First-principles data

V_O with added F near the a-SiO₂/a-InGaZnO₄ interface (model 2) (z = 5.7 Å into amorphous SiO₂, with z = 0 at interface 2) was studied in DFT-HSE06 (remark: one site in one model; a lower state of another sort isn't counted; not checked against measurements), where its E_b (positive if bound) vs. interstitial F 5.4 Å into amorphous SiO₂, E_F at the valence band maximum of amorphous InGaZnO₄ equals 2.76 eV and its F binding energy relative to interstitial F 5.4 Å into a-SiO₂, positive if bound, E_F at midgap of a-InGaZnO₄ equals 4.07 eV.
Within harmonic transition-state theory on optB88-vdW//rev-vdW-DF2, CCOH* → CCO* + H* on η2-CuAl(001) (Al/Cu-terminated, axis convention b < c < a) (remark: the same calculation in rev-vdW-DF2 missed its lab check on barriers) is found to have a log10(k_f/s⁻¹) at 200 °C of 7.4, a log10(k_f/s⁻¹) at 300 °C of 8.4, a log10(k_f/s⁻¹) at 400 °C of 9.1 and a log10 of the site-normalized backward rate constant in s⁻¹ at unit coverages, 300 °C of 0.0.
Within transition-state theory on HSE06-D3(BJ)//r2SCAN+rVV10 with a ωB97M-V cluster correction, the reaction O-H* + SiCl4 + NMe3 → O-SiCl3* + NMe3·HCl (first ligand exchange) on α-cristobalite SiO₂(101) with a single-silanol surface concentration of 4.9 × 10¹⁴ cm⁻² (1.63 nm² surface cell) (remark: r2SCAN+rVV10 missed its lab check on barriers; a lower path may exist) is found to have a log10 k for the surface reaction of the adsorbed reactant (k in s⁻¹, 100 °C) of 1.3, a log10 k for the surface reaction of the adsorbed reactant (k in s⁻¹, 200 °C) of 3.4, a log10 k for the surface reaction of the adsorbed reactant (k in s⁻¹, 300 °C) of 4.8 and a log10 k for the surface reaction of the adsorbed reactant (k in s⁻¹, 400 °C) of 5.7.
Within r2SCAN+rVV10, a shorted capacitor of wurtzite AlN (0001) between Ru(0001) electrodes (8 cation planes thick, hcp Ru strained to fit the film, abrupt single-domain model, with 1/3 N added for each outermost cation at its top interface, polarized toward the top interface, planes counted from the interface that the polarization points away from) (remark: not checked against measurements) is found to have a DOS at the Fermi level in cation layer 7 of 0.0019 per eV per cation and a DOS at the Fermi level in cation layer 8 of 0.014 per eV per cation.
Substitutional silver on the bismuth site in paraguanajuatite (Bi₂Se₃) was studied in DD-RSH-CAM + a hydrogenic model with r2SCAN's band mass (remark: spin-orbit coupling matters here, and is left out; less sure for a partly filled d or f shell; this method missed its lab check), where its (0/-) defect level above the top of the valence band equals 0.00 eV, its (0/-) defect level below the bottom of the conduction band equals 0.75 eV, its (-/2-) defect level above the top of the valence band equals 0.00 eV and its (-/2-) defect level below the bottom of the conduction band equals 0.75 eV.
bulk ZnO (P63mc) in which bismuth occupies 2.78% of the zinc positions (impurity density 1.2×10²¹ cm⁻³) (periodic dopants in charge state q = 0, undoped lattice parameters from r2SCAN, w/o SOC) was studied in TASK on r2SCAN geometries (remark: not checked against measurements), where its Bi p level center in the CB above the VBM equals 4.52 eV, its bottom of the Bi p level in the conduction band (above the valence band edge) equals 4.07 eV, its upper edge of the Bi p states within the conduction band, referred to the VBM equals 5.29 eV, its Bi p level filling (conduction band) equals 0.0 % and its share on Bi of the Bi p level in the conduction band equals 33 %.
A germanium divacancy (Va_Ge–Va_Ge) in zinc-blende Si₀.₅Ge₀.₅ (alloy with ordered site occupancy, spin-only moment 1 μ_B at charge state -1, 0 μ_B at charge state -2) was studied in DD-r2SCAN + one-dimensional multiphonon theory with HSE06 coupling (remark: the same atoms are lower as another defect; from an extrapolated curve; such values missed their lab check badly, and real capture can be far faster), where its direct nonradiative multiphonon electron capture cross section at T = 300 K, initial charge state -1 equals 3.8e-17 cm².
Within rev-vdW-DF2, ZrCp2Cl adsorbed on Si-terminated ZrSi2(021) (axes c < a < b) (remark: this method missed its lab check) is found to have a reaction energy to form it from solid zirconium and gaseous CH₄, HCl and H₂ of 6.75 eV.
Within r2SCAN+rVV10, polar orthorhombic (Pca21) Hf0.5Zr0.5O2 with La on 12.5% of the cation sites and compensating vacancies on 3.12% of the O sites ((001) film at +2% biaxial strain, one quasi-random Hf14Zr14La4O62 cell, uniform polarization reversal with oxygen crossing the cation planes, through Pbcm) (remark: this method missed its lab check; the polar phase is strongly distorted; includes an atom's hop to another site; real films switch at far lower fields) is found to have a theoretical intrinsic coercivity from the steepest slope of the polarization-reversal path, forward of 15.9 MV/cm and an intrinsic coercive field from the maximum slope of the switching path, backward of 31.4 MV/cm.
Interstitial arsenic in ordered In₀.₅Al₀.₅P (space group P-4m2) was studied in DFT-HSE06 (remark: a lower state may be missing; this method missed its lab check), where its (+/0) defect level above the top of the valence band equals 1.18 eV, its (+/0) defect level below the bottom of the conduction band equals 1.09 eV, its (0/-) defect level above the top of the valence band equals 1.55 eV and its (0/-) defect level below the bottom of the conduction band equals 0.71 eV.
Within HSE06 on r2SCAN geometries, a Zn atom (bonded to 4 O; 3.87 Å from the defect) at interstitial H (charge -1; as H on metal; nearest metals In at 1.8 Å, In at 2.0 Å, Zn at 2.4 Å, Zn at 2.7 Å and In at 3.2 Å) in a-InGaZnO (In:Ga:Zn = 2:1:2) (remark: such values missed their lab check; a learned potential made the glass; usually not the lowest form at this charge) is found to have a C_Q(⁶⁷Zn) of -21.8 MHz.
A boron–oxygen defect pair (B_Ga–O_As) in GaAs (charge 0, spin 1/2, about C3v symmetry, nucleus: As with 4 Ga at 2.45 to 2.46 Å, 5.85 Å from the atom with the most spin, mean of 3 alike) was studied in r2SCAN on HSE06 geometries (remark: this charge is never the stable one; the isotropic part lacks core polarization; in a test radical the isotropic part was over 25% off the all-electron value), where its ⁷⁵As isotropic hyperfine coupling constant a_iso equals 74.3 MHz and its axial hyperfine interaction parameter b for ⁷⁵As (where A∥ = a + 2b) equals 6.81 MHz.